O vacancy near the interface of orthorhombic HfO2(100) on amorphous SiO2, 5.7 Å deep in the a-SiO2 layer measured from interface 1, bonded to 2 Si
functional: HSE06
remark: one site in one model
net spin magnetic moment in charge state +1: 1 μB
nearest Si–Si spacing across the vacancy for q = +1: 4.16 angstrom
largest atomic Hirshfeld spin population, on Si, charge state +1: 0.66 μB

interstitial O near the interface of amorphous Al2O3 on amorphous InGaZn4O7, 6.7 Å into the amorphous InGaZn4O7 from interface 1, bonded to 2 O at charge +2, bonded to 1 Ga + 1 In + 2 Zn at charge -2
functional: HSE06
remark: one site in one model
net spin magnetic moment in charge state +2: 0.00 μB
distance from the O atom to its nearest bonded neighbour, O, charge state +2: 1.410 angstrom
net atomic charge on the O atom from IAO population analysis, charge state +2: -0.03 e

interstitial hydrogen near the interfaces of a Hf0.5Zr0.5O2/SiO2 bilayer dielectric on Si(001), 0.7 Å into a-SiO2 from interface 2 (first SiO2-Hf0.5Zr0.5O2 interface), bonded to 1 O for q = +1, to 1 Hf for q = -1
functional: HSE06
remark: one site in one model; its depth differs with its charge
net spin magnetic moment in charge state -1: 0.00 μB
H–Hf bond length, the shortest bond of the H atom, in charge state -1: 1.820 angstrom
net atomic charge on the H atom from IAO population analysis, charge state -1: -0.28 e

a Ga vacancy near the interface of HfO2 on GaN(0001), 0.9 Å into the GaN from interface 1, the Ga face, (0001), of GaN against HfO2, at a site bonded to 3 N + 1 O
functional: HSE06
remark: one site in one model
net spin magnetic moment in charge state -2: 1 μB
nearest N–N spacing across the vacancy for q = -2: 3.45 angstrom
largest atomic Hirshfeld spin population, on N, charge state -2: 0.76 μB

Ga dangling bond (backed by three As) with Ge in place of the Ga near the interface of Al2O3 on In0.5Ga0.5As(110), 0.8 Å into the In0.5Ga0.5As from interface 2, lower (110) face of In0.5Ga0.5As against Al2O3
functional: HSE06
remark: one site in one model
net spin magnetic moment in charge state +1: 1 μB
Ge–As bond length, the shortest bond of the Ge atom, in charge state +1: 2.454 angstrom
net atomic charge on the Ge atom from IAO population analysis, charge state +1: 0.17 e
largest atomic Hirshfeld spin population, on Ge, charge state +1: 0.47 μB

Zr substituting for S in free-standing monolayer 2H-WS2
functional: HSE06
remark: such sites, shapes and spins missed their lab check
total spin magnetization for charge state -1: 1 μB
shortest Zr–W bond length, charge state -1: 2.70 angstrom
q_Bader(Zr), charge state -1: 1.29 e

V_C near the interface of SiO2 on the polar faces of 4H-SiC, model 3, C-terminated (000-1) 4H-SiC/SiO2 interface 2, site 3.2 Å from it on the 4H-SiC side, bonded to 4 Si
functional: HSE06
remark: one site in one model
net spin magnetic moment in charge state +1: 1 μB
nearest Si–Si spacing across the vacancy for q = +1: 2.81 angstrom
largest atomic Hirshfeld spin population, on Si, charge state +1: 0.16 μB

one Ar atom on free-standing pristine monolayer 1H-WSe2, at the transition state for passing through
functional: r2SCAN+rVV10
remark: bonds of the sheet break open; new bonds form within the sheet
total spin magnetic moment: 2 μB

oxygen at an interstitial site near the junction of orthorhombic-phase Hf0.5Zr0.5O2(100) and amorphous Al2O3, 0.6 Å into the orthorhombic Hf0.5Zr0.5O2 from interface 1, bonded to 1 Al + 1 Hf + 1 O + 1 Zr at charge +2, bonded to 1 Al + 1 Hf + 1 Zr at charge -2
functional: HSE06
remark: one site in one model; the defect moves or rebonds away from this site
net spin magnetic moment in charge state +2: 0.00 μB
distance from the O atom to its nearest bonded neighbour, O, charge state +2: 1.446 angstrom
net atomic charge on the O atom from IAO population analysis, charge state +2: -0.39 e

Si on Ga's site near the interface of SiO2 on the polar faces of GaN, 3.3 Å into the GaN from interface 1, the Ga face, (0001), of GaN against SiO2, at a site bonded to 4 N
functional: HSE06
remark: one site in one model
net spin magnetic moment in charge state -1: 0.00 μB
Si–N bond length, the shortest bond of the Si atom, in charge state -1: 1.722 angstrom
net atomic charge on the Si atom from IAO population analysis, charge state -1: 1.42 e

Hf substituting for Ga near the a-HfO2/a-InGa3Zn2O8 interface, 6.2 Å deep in the a-InGa3Zn2O8 layer measured from interface 1, bonded to 5 O
functional: HSE06
remark: one site in one model
net spin magnetic moment in charge state +1: 0.00 μB
Hf–O bond length, the shortest bond of the Hf atom, in charge state +1: 1.976 angstrom
net atomic charge on the Hf atom from IAO population analysis, charge state +1: 1.61 e

Hf substituting for In near the a-HfO2/a-In2O3 interface, 6.6 Å deep in the a-In2O3 layer measured from interface 1, bonded to 6 O
functional: HSE06
remark: one site in one model
net spin magnetic moment in charge state +1: 0.00 μB
Hf–O bond length, the shortest bond of the Hf atom, in charge state +1: 2.026 angstrom
net atomic charge on the Hf atom from IAO population analysis, charge state +1: 1.64 e

one S atom on free-standing monolayer 1H-WS2 with two S vacancies, one in each face and as close as they can be, permeation TS
functional: r2SCAN+rVV10
remark: bonds of the sheet break open; changing places with one of the sheet's atoms may be far easier
total spin magnetic moment: 2 μB

N vacancy near the Si2N2O-on-Si(001) interface after H addition to the defect, d_int = 0.2 Å (in Si, from interface #1)
functional: HSE06
remark: one site in one model; the passivant doesn't stay bonded at the defect; its depth differs with its charge
net spin magnetic moment in charge state +2: 0.00 μB
H–N bond length, the shortest bond of the H atom, in charge state +2: 1.027 angstrom
net atomic charge on the H atom from IAO population analysis, charge state +2: 0.32 e

Au on Si's site with added H near the interface of Si4O5N2 on Si(001), 3.4 Å into the Si from interface 1
functional: HSE06
remark: one site in one model
net spin magnetic moment in charge state +1: 1 μB
largest atomic Hirshfeld spin population, on Si, charge state +1: 0.20 μB

nitrogen vacancy with an added hydrogen atom near the interface of Si3N4 deposited on the polar faces of Al0.25Ga0.75N, interface 1: metal-face Al0.25Ga0.75N(0001)/Si3N4, 1.4 Å into Al0.25Ga0.75N
functional: HSE06
remark: one site in one model; the passivant doesn't stay bonded at the defect; its depth differs with its charge
net spin magnetic moment in charge state +3: 1 μB
H–N bond length, the shortest bond of the H atom, in charge state +3: 1.026 angstrom
net atomic charge on the H atom from IAO population analysis, charge state +3: 0.32 e
largest atomic Hirshfeld spin population, on Ga, charge state +3: 0.17 μB

O vacancy with added Se near the amorphous SiO2/amorphous InGaZnO4 interface, at a depth of 0.8 Å in amorphous InGaZnO4 from interface 1
functional: HSE06
remark: one site in one model
net spin magnetic moment in charge state +4: 0.00 μB
Se–O bond length, the shortest bond of the Se atom, in charge state +4: 1.755 angstrom
net atomic charge on the Se atom from IAO population analysis, charge state +4: 0.96 e

free-standing monolayer 1H-MoTe2 with one Te vacancy in the upper face, in a 62-atom periodic cell of the sheet
functional: r2SCAN+rVV10
total spin magnetic moment: 0.00 μB
radius of the widest straight channel through the sheet (to the nuclei): 1.94 Å
largest displacement of an atom as the defect relaxes: 0.21 Å

Nb interstitial impurity inside a free-standing trigonal-prismatic (2H) MoS2 monolayer
functional: HSE06
remark: the same atoms are lower as another defect; such sites, shapes and spins missed their lab check
total spin magnetization for charge state +2: 3 μB
shortest Nb–S bond length, charge state +2: 2.30 angstrom
q_Bader(Nb), charge state +2: 1.49 e
shortest Nb–Mo bond length, charge state +1: 2.31 angstrom
q_Bader(Nb), charge state +1: 1.41 e
total spin magnetization for charge state 0: 1 μB

hydrogen interstitial near the heterointerface of an amorphous Y2O3 film on amorphous SiO2, z = 3.9 Å into a-SiO2 (z = 0 at interface 1), nearest bonded atoms 1 O at q = +1 and 1 Si at q = -1
functional: HSE06
remark: one site in one model; its depth differs with its charge
net spin magnetic moment in charge state -1: 0.00 μB
H–Si bond length, the shortest bond of the H atom, in charge state -1: 1.471 angstrom
net atomic charge on the H atom from IAO population analysis, charge state -1: -0.20 e

one F atom on free-standing monolayer h-BN with an O-substituted single B vacancy (its 3 rim atoms replaced by O), in its as-landed position
functional: rev-vdW-DF2 on r2SCAN+rVV10 geometries
total spin magnetic moment: 1 μB

Ge dangling bond back-bonded to three Ge atoms near the SiO2/Ge(001) interface, d_int = 1.0 Å (in Ge, from interface #2)
functional: HSE06
remark: one site in one model
net spin magnetic moment in charge state 0: 1 μB
distance from the Ge atom to its nearest bonded neighbour, Ge, charge state 0: 2.453 angstrom
net atomic charge on the Ge atom from IAO population analysis, charge state 0: 0.09 e
largest atomic Hirshfeld spin population, on Ge, charge state 0: 0.51 μB

Ge vacancy near the GeO2/Ge(001) interface, Ge side of interface 2, 8.4 Å in, site bound to 4 Ge
functional: HSE06
remark: one site in one model
net spin magnetic moment in charge state -1: 1 μB
nearest Ge–Ge spacing across the vacancy for q = -1: 3.25 angstrom
largest atomic Hirshfeld spin population, on Ge, charge state -1: 0.18 μB

Al on Ga's site with added H near the interface of amorphous Al2O3 on β-Ga2O3(-201), 7.0 Å deep, β-Ga2O3 side of interface 1
functional: HSE06
remark: one site in one model; its depth differs with its charge
net spin magnetic moment in charge state +1: 0.00 μB